DFT results

amorphous indium zinc oxide with an atomic In:Zn ratio of 1:2, O atom (bonded to 1 In and 2 Zn; 2.83 Å from the defect) at interstitial H (charge -1; as a hydroxyl; nearest metals Zn at 2.4 Å, In at 2.4 Å, In at 2.8 Å, Zn at 3.0 Å and In at 3.0 Å)
functional: HSE06 on r2SCAN geometries
remark: such values missed their lab check; a learned potential made the glass; it may ionize in a larger cell; metals trap two of the electrons, and in HSE06 such forms are almost never as stable as charge +1
C_Q (e²qQ/h) of ¹⁷O: 5.34 MHz

amorphous oxide with a metal composition of In:Ga:Zn = 2:1:2, O atom (bonded to 1 In, 1 Ga and 2 Zn; to 1 In, 1 Ga and 1 Zn without the defect; 3.15 Å from the defect) at an O vacancy (charge 0; the missing O was bonded to 2 In, 1 Ga and 1 Zn; nearest metals Zn at 1.5 Å, In at 1.9 Å, Ga at 2.5 Å, In at 2.6 Å and Zn at 3.1 Å)
functional: LAK on r2SCAN geometries
remark: such values missed their lab check; a learned potential made the glass
C_Q (e²qQ/h) of ¹⁷O: 3.14 MHz